First-principles data

According to DFT (r2SCAN), YSc$_3$Ir$_2$ (Pmc2$_1$) has a wavelength (dip in reflectance) of 400 nm and a reflectance (dip in reflectance) of 44 %.